{"compound": "α-In2Se3-type monolayer GaInSe3 (Se-Ga-Se-In-Se, bottom to top)", "system": "AbCaB phase, octahedral–octahedral, middle anion central, independently optimized lattice, zero at the polar form with the fourfold cation beneath", "method": "LDA", "remark": "not checked against measurements", "energy relative to the polar form [meV per 5-atom cell]": 324.48}
{"compound": "hydroxylated α-Al2O3(0001), with 15.3 bridging OH per nm²", "system": "band of the antisymmetric C-H stretch of CH3 bonded to C (4 modes per cell) at the reacting site after the step Ru(dmbd)(CO)3 → Ru(dmbd)(CO)2* + CO (dmbd = 2,3-dimethylbutadiene), 1.4 nm² cell", "method": "PBEsol", "remark": "not checked against measurements; the product may have lower forms", "infrared intensity (per cell, field normal to the surface) [km/mol]": 5.2}
{"compound": "Hf(NH3)F2 adsorbed on Hf/N-terminated HfN(100)", "method": "rev-vdW-DF2", "remark": "some starts fell apart, so it may be short-lived", "shortest bond from adsorbate Hf to surface N [Å]": 2.09, "shortest bond from adsorbate Hf to surface Hf [Å]": 3.15, "shortest bond from adsorbate F to surface Hf [Å]": 2.27, "Hf-F bond length within the adsorbate [Å]": 2.06, "Hf-N bond length within the adsorbate [Å]": 2.38, "longest N-H bond length within the adsorbate [Å]": 1.03}
{"compound": "O vacancy plus H close to the interface between amorphous HfO2 and a MoS2 monolayer", "system": "within non-crystalline HfO2, 1.1 Å from interface no. 1", "method": "r²SCAN+rVV10", "remark": "one site in one model; the defect moves or rebonds away from this site; a lower structure may be missing; the passivant doesn't stay bonded at the defect; includes a wider rearrangement of the stack; not checked against measurements", "binding energy (positive if bound) relative to a free H atom (charge +2 before and after) [eV]": -1.13, "binding energy (positive if bound) relative to a free H atom (Fermi level at the VBM of monolayer MoS2) [eV]": 4.26, "binding energy (positive if bound) relative to a free H atom (Fermi level at mid-gap of monolayer MoS2) [eV]": 3.39, "binding energy (positive if bound) relative to a free H atom (Fermi level at the CBM of monolayer MoS2) [eV]": 2.53}
{"compound": "clean Si(111) 2×2 adatom structure", "system": "reaction GeCl4(g) → GeCl3* + Cl* (dissociative adsorption; GeCl3 goes to the Si rest atom and Cl to the Si adatom) at an adatom and the nearest rest atom (bare Si and bare Si), in-plane supercell area of 1.54 nm²", "method": "RPBE//r²SCAN+rVV10", "remark": "not checked against measurements", "adsorption energy before reaction (negative if bound) [eV]": 0.22, "reaction energy (from the separated reactants to the product) [eV]": -2.01}
{"compound": "ordered Hf0.5Zr0.5O2", "space_group": "Pc", "system": "Al_Zr-N_O pair, polar orthorhombic phase, Hf and Zr in alternate (001) planes, charge +3, spin 1/2, on the O site with 1 Hf and 2 Zr at a mean 2.11 Å, about C1 symmetry, nucleus: Zr with 7 O at 2.09 to 2.30 Å, 3.01 Å from the atom with the most spin", "method": "PBEsol on HSE06 geometries", "quadrupole coupling eQVzz/h of ⁹¹Zr [MHz]": 21.6, "net spin on the atom (in its Voronoi cell) [electrons]": 0.004}
{"compound": "O-site Cl dopant in amorphous InGaZnO (In/Ga/Zn = 2/1/2)", "system": "O site originally coordinated by Zn (1.98 Å) and two In (2.08 and 2.09 Å)", "method": "HISS", "remark": "a learned potential made the glass; not checked against measurements; one site in one model", "Fermi level, counted upwards from the conduction band minimum, at which the ion takes two electrons and parts into a neutral O vacancy and a distant ion (charge +1) [eV]": -0.05}
{"compound": "Ga2O3 in the amorphous phase", "system": "13 O atoms (those within 4 Å of the defect) at an O vacancy (charge +2; the missing O was bonded to 3 Ga; nearest metals Ga at 1.9 Å, Ga at 2.2 Å, Ga at 2.9 Å, Ga at 3.0 Å and Ga at 3.2 Å)", "method": "r2SCAN", "remark": "not checked against measurements; a learned potential made the glass; includes a lasting rearrangement of the glass; without the cell's charged background, about 0.2 eV higher per unit of positive charge", "mean initial-state O 1s binding-energy shift (relative to the same atoms without the defect) [eV]": 0.24}
{"compound": "bare Ir(111)", "system": "band of the symmetric C-H stretch of CH3 bonded to C (the higher in wavenumber of 2 such; one mode per cell) at the reacting site after the step ZnEt2 → ZnEt* + Et*, 1.0 nm² cell", "method": "PBEsol", "remark": "not checked against measurements; the product may have lower forms", "infrared intensity (per cell, field normal to the surface) [km/mol]": 8.2}
{"compound": "gaseous MoCl4(NH2)", "system": "name: amidotetrachloromolybdenum", "method": "G0W0@ωB97X-D3(BJ)//ωB97X-D3(BJ)", "remark": "not checked against measurements", "binding energy of occupied level 13 (counted from the highest, with levels of like energy grouped) [eV]": 13.7, "binding energy of occupied level 14 (counted from the highest, with levels of like energy grouped) [eV]": 14.0, "binding energy of occupied level 15 (counted from the highest, with levels of like energy grouped) [eV]": 14.1, "binding energy of occupied level 16 (counted from the highest, with levels of like energy grouped) [eV]": 14.4, "binding energy of occupied level 17 (counted from the highest, with levels of like energy grouped) [eV]": 15.5, "binding energy of occupied level 18 (counted from the highest, with levels of like energy grouped) [eV]": 18.3}
{"compound": "Si-Ge oxidation in Si(OH)3-GeH3 (cluster model for SiGe) by peroxyethanoic acid with added HF, aqueous", "system": "extra explicit H2O: 3, etchant: 1 M and preassociated, oxidation: multistep", "method": "LC-ωPBE-D3(BJ)/SMD//B3LYP-D4", "remark": "this method missed its lab check; ωB97M-V's barriers for Ge and SiGe are far above those from measured etch rates", "Gibbs energy barrier at 25 °C (largest rise from the reactants or any minimum reached first) [kJ/mol]": 100.8, "log10 of the Eyring rate per bond in s⁻¹ (25 °C, 1 mol/L of preassociated etchant)": -4.9}
{"compound": "La/H co-doped o-HfO2 (nonpolar Pbcn, La on 6.25% of cation sites, H on 3.12% of anion sites)", "system": "0 GPa, Hf30La2O62H2 quasirandom supercell, single configuration", "method": "r²SCAN+rVV10", "effective coordination number of H": 2.7, "mean bond length of H [Å]": 2.089}
{"compound": "reaction Si2Cl6* → 2 SiCl3* on Si-terminated IrSi(011) (axes b < a < c) precovered with 7.6 Cl per nm²", "system": "in-plane cell area 1.57 nm²", "method": "harmonic transition-state theory on rev-vdW-DF2", "remark": "this method missed its lab check on clean surfaces' barriers; the layer rearranges into a higher form than its reference, and a lower one may exist; only an estimate, as no saddle converged; may be too fast, as any rise to the separated fragments isn't counted", "log10 of the forward rate constant in s⁻¹ (200 °C)": -23.7, "log10 of the forward rate constant in s⁻¹ (300 °C)": -17.6, "log10 of the forward rate constant in s⁻¹ (400 °C)": -13.3, "log10 of the reaction probability per collision from the gas (300 °C, if the layer doesn't block it)": -31.1}
{"compound": "reaction Pt(CH3)3(Cp)* → Pt(CH2)(CH3)2(Cp)* + H* on Pt(111)", "method": "optB88-vdW//rev-vdW-DF2", "remark": "this method puts whole depositions too far uphill; an adsorbate's ring lies on the surface, and has nearly left its metal", "reaction energy (each species adsorbed separately) [eV]": -1.47}
{"compound": "bare Pd(111) slab", "system": "intact adsorbed HfCl4, adsorbed at a surface density of 0.95 × 10¹⁴ per cm²", "method": "r²SCAN on r²SCAN+rVV10 geometries", "work function with the adsorbate [eV]": 5.86}
{"compound": "reaction Ru(acac)2(CO)2* → Ru(acac)2(CO)* + CO* on Ru(0001) precovered with 5.0 CH3 per nm²", "system": "1.59 nm² cell, acac: acetylacetonate", "method": "RPBE//rev-vdW-DF2", "remark": "the reactant is unbound in this method, so this means little", "activation barrier from the adsorbed reactant [eV]": 0.26}
{"compound": "amorphous In-Ga-Zn oxide (In:Ga:Zn = 2:3:1)", "system": "H atom (neighbours Ga at 1.61 Å (which has 3 O), Zn at 2.03 Å (4 O); nearest O at 2.51 and 2.53 Å) at an O vacancy holding one H (charge +1; as H on metal; the missing O was bonded to 2 Ga and 1 Zn; nearest metals Ga at 1.7 Å, Ga at 1.7 Å, Zn at 2.6 Å, Ga at 3.5 Å and Zn at 3.5 Å)", "method": "LAK on r²SCAN geometries", "remark": "such values missed their lab check, which had only other elements; a learned potential made the glass; includes a lasting rearrangement of the glass", "quadrupole coupling C_Q of ²H [MHz]": 0.069, "field-gradient asymmetry η": 0.13}
{"compound": "AlN(0001), with three F for every four top Al atoms", "system": "F atom (bonded to 2 Al of the surface) of reacted CF2 (split into C (on Al and N) and 2 × F (on Al)), coverage 1.00 per nm²", "method": "PBEsol ΔSCF on r²SCAN+rVV10 geometries", "remark": "not checked against measurements; the slab has an unscreened polarization field; other products may be lower", "core-level F 1s binding-energy shift (relative to F bonded to C in gaseous CF2) [eV]": -1.76}
{"compound": "cubic ordered In0.25Al0.75P", "space_group": "P-43m", "system": "Fe_Al center, alloy with an ordered atomic arrangement", "method": "r²SCAN with HSE06 band edges", "remark": "a charge may not be stable; this method missed its lab check", "highest stable charge [e]": 1}
{"compound": "3C-SiC", "space_group": "F-43m", "system": "W_Si center, total magnetic moment 0 μB for q = +2 and 1 μB for q = +1", "method": "r2SCAN", "remark": "from an extrapolated curve; such barriers missed their lab check, and real ones can be far lower", "classical capture barrier from the configuration-coordinate curves (electron capture at charge +2) [eV]": 0.33}
{"compound": "rock-salt MgO", "system": "S_O-V_O pair, most stable configuration on the diffusion path", "method": "PBEsol", "remark": "not checked against measurements", "relaxation volume (charge +2, Fermi level at the valence band top) [Å³]": 22.7, "relaxation volume (charge +2, Fermi level at the conduction band bottom) [Å³]": 42.2}
{"compound": "Al–(Me-amd) bond cleavage in Al(Me-amd)Cl2* on Al-terminated NiAl(100), giving AlCl2* + Me-amd*", "system": "Me-amd: N,N'-dimethylacetamidinate", "method": "rev-vdW-DF2", "remark": "this method puts whole depositions too far uphill", "reaction energy (each species adsorbed separately) [eV]": 0.42}
{"compound": "gas-phase ion-pair formation e⁻ + Co(CO)(NO)(PMe3) → Co(CO)(NO)⁻ + PMe3⁺ + e⁻", "method": "ωB97M-V//ωB97X-D3(BJ)", "remark": "not checked against measurements; spin-contaminated", "thermochemical threshold energy at 0 K [eV]": 7.81}
{"compound": "amorphous Ga-Zn oxide (Ga:Zn = 1:1)", "system": "O atom (bonded to 1 Ga and 3 Zn; 3.27 Å from the defect) at an O vacancy (charge 0; the missing O was bonded to 1 Ga and 2 Zn; nearest metals Zn at 1.4 Å, Ga at 1.7 Å, Zn at 1.9 Å, Ga at 3.1 Å and Ga at 3.4 Å)", "method": "r2SCAN", "remark": "such values missed their lab check; a learned potential made the glass", "quadrupole coupling C_Q of ¹⁷O [MHz]": 1.74, "field-gradient asymmetry η": 0.45}
{"compound": "the third transition state in the aqueous cleavage of the Si-H bond of Si(SiH3)2(OH)-H (a cluster model of silicon) by water (helped by H3PO4)", "system": "3 further explicit waters, etchant at 1 mol/L, associative path; at this point: Si-H breaks and H transfer", "method": "B3LYP-D4/C-PCM", "Si-H distance (bond to the leaving group) [Å]": 1.802, "magnitude of the imaginary frequency [cm-1]": 665}
{"compound": "GaN(0001) with an overlayer of Al2O3", "system": "Ga atom (bonded to 3 N at 1.91 to 1.93 Å and 1 F at 1.91 Å; bonded to the added F; 1.1 Å into the GaN from the interface at the Ga face (0001) of GaN) at an O vacancy with added 2 F (charge 0; 0.7 Å into the amorphous Al2O3 from the interface at the Ga face (0001) of GaN) in a stack", "method": "PBEsol ΔSCF on HSE06 geometries", "remark": "atoms' shifts narrowly missed their lab check; one small model of the interface; the glass has partly ordered", "core-level Ga 2p binding-energy shift (relative to the same atom without the defect) [eV]": 0.44, "initial-state part of the Ga 2p shift (relative to the same atom without the defect) [eV]": 0.35, "final-state (screening) part of the Ga 2p shift (relative to the same atom without the defect) [eV]": 0.09}
{"compound": "monoclinic HfO2", "space_group": "P2_1/c", "system": "C_O-W_Hf pair, charge +1, spin 1/2, on the O site with 4 Hf at a mean 2.20 Å, about C1 symmetry, nucleus: Hf with 6 O at 2.03 to 2.23 Å and 1 C at 2.44 Å, 2.44 Å from the atom with the most spin", "method": "r²SCAN on HSE06 geometries", "remark": "this charge is never the stable one", "net spin on the atom (in its Voronoi cell) [electrons]": 0.046}
{"compound": "otherwise clean InN(10-10) surface", "system": "reaction C2H5* + H* → C2H6(g) (recombinative desorption) at two top atoms that face each other across a trough (In-C2H5 and N-H), A = 1.61 nm² per surface cell", "method": "HSE06-D3(BJ)//r²SCAN+rVV10", "remark": "not checked against measurements", "reaction energy (to the separated products) [eV]": 1.29, "reaction energy (to the adsorbed products, before desorption) [eV]": 0.86, "desorption energy of the gaseous product [eV]": 0.43}
{"compound": "bare Al(111)", "system": "reaction Et* + H* → C2H6 (ligand's removal by adsorbed hydrogen; following C2H6 → Et* + H*), 1.10 nm² cell", "method": "RPBE//r²SCAN+rVV10", "remark": "not checked against measurements", "activation barrier [eV]": 0.86, "reverse barrier (from the adsorbed products) [eV]": 2.02}
{"compound": "HfO2 (orthorhombic, Pca21, polar) with 3.12% of the anions replaced by S", "system": "polarization flipped uniformly in a stress-free Hf32O62S2 cell, polar layers and nonpolar spacers trading roles", "method": "HSE06 on r²SCAN+rVV10 geometries", "theoretical band gap (at the transition state) [eV]": 4.38}
{"compound": "HfSiO4", "space_group": "I41/amd", "system": "Si on Hf's site next to a vacancy of O, in its lowest form at each charge", "method": "DD-r²SCAN", "remark": "not checked against measurements", "transition level above valence band (0/-1) [eV]": 5.66, "pressure coefficient of the transition level's height above the valence band (0/-1) [meV/GPa]": 49, "pressure coefficient of the transition level's depth below the conduction band (0/-1) [meV/GPa]": -25}
{"compound": "SiO2 on polar GaN surfaces", "system": "N atom (bonded to 3 Ga at 1.83 to 1.84 Å; 0.0 Å from the defect's centre; 1.0 Å into the GaN from the interface at the N face (000-1) of GaN) at an N dangling bond (backed by three Ga) (charge -1; 1.0 Å into the GaN from the interface at the N face (000-1) of GaN) in a stack", "method": "HSE06 ΔSCF", "remark": "atoms' shifts narrowly missed their lab check; one small model of the interface", "core-level N 1s binding-energy shift (relative to the mean line inside the GaN without the defect) [eV]": -2.11}